[r2SCAN+rVV10] ordered Mg0.125Cd0.875Te2 [P-4]: average volume per atom = 33 Å^3/atom